When H$_{12}$CuPbN$_{2}$O$_{6}$ in P-1, triclinic is calculated with PBEsol+D3, the magnetization M is 0.05 μ_B/atom.
We ran DFT-PBE on ordered Hg$_{0.5}$Zn$_{0.5}$Te in R3m, rhombohedral (remark: doubtful: the gap is so narrow that the bands may be crossed or inverted) and found that its calculated lowest direct band-gap energy E$_{dir}$ is 0.039 eV.
We ran MACE-MPA-0 (machine-learned potential) on RuNb$_{3}$O$_{8}$ in Immm, orthorhombic (remark: without LO-TO splitting) and found that its highest Γ-point phonon frequency is 629 1/cm.
When TaO$_{2}$F in P4/mmm, tetragonal ([001] axis strained uniaxially by -2.4%) is calculated with PET-MAD-S 1.6 (machine-learned potential), the volume is 14.8 Å³ per atom.
We ran DFT-PBE on V3Sb in Pm-3n (on the lattice of Ta3Sb) and found that its mean NN distance is 2.727 Å and its mean V-site bond distance (CN = 14) is 3.079 Å.
When Ge$_{2}$N$_{2}$O in Cmc2$_{1}$, orthorhombic ((001) biaxial strain, ε = +3%) is calculated with DFT-PBE, the electron band mass is 0.28 mₑ.
We ran DFT-r2SCAN on rock-salt SiC in Fm-3m, cubic and found that its average DOS within approximately ±0.2 eV of the Fermi level is 0.102 states/eV per atom.
We ran DFT-PBE on HfWSe$_{8}$ in P422, tetragonal and found that its E$_{f}$ is -0.47 eV per atom.